Simulation summary

Ca₂TiReO₆ (#11) was studied in HSE, where its calculated direct band gap equals 2.42 eV.